First-principles data

Task: estimate the PBE+U result for BaErNi₂O₅ (P4/mmm).
Answer: formation energy -2.34 eV per atom

Q: What does PET-OMat-S (machine-learned potential) give for HfWO₄ (Pmn2₁) (biaxially strained by -1.2% in the (001) plane) (remark: doubtful: it relaxed to a cell whose proportions differ from the given one's by over 8%)?
A: The volume is 12.4 Å³ per atom.

Task: estimate the GGA-PBEsol result for PbAg₂O₂ (I4₁/amd) (remark: without LO-TO splitting).
Answer: highest zone-center phonon 520 cm⁻¹

Task: estimate the r2SCAN meta-GGA result for AlIn5N6 (P31m).
Answer: calculated band gap 0.51 eV

Q: What does GGA-PBEsol give for an ultrathin sheet of CaZnCl₄?
A: The lowest optical phonon at the zone centre (negative if imaginary) is 69.75 cm⁻¹.

Task: estimate the GGA-PBEsol result for AgCuAl₂Se₄ (I4̄) (remark: without LO-TO splitting).
Answer: highest zone-center phonon 361 cm⁻¹

Q: What does PW91 give for zirconium monosilicide (Fm3̄m) (fixed ZrAs cell)?
A: The elastic constant C44 is 24.14 GPa.

Q: What does GGA-PBEsol give for BaTiPt₄ (F4̄3m)?
A: The calculated band gap is 0.00 eV.

Task: estimate the MACE-MPA-0 (machine-learned potential) result for Al₂SeS (Pmn2₁) (remark: doubtful: it relaxed to a cell whose proportions differ from the given one's by over 8%).
Answer: bulk modulus 41 GPa

Task: estimate the GGA-PBEsol result for GaAlN₂ (R3̄m).
Answer: static dielectric constant 30.1

Task: estimate the WC result for AgCu₂Al₃ (Fmm2).
Answer: calculated band gap 0.00 eV

Q: What does GGA-PBEsol give for LiLaBi2 (P4/nmm)?
A: The volume is 27.3 Å³ per atom.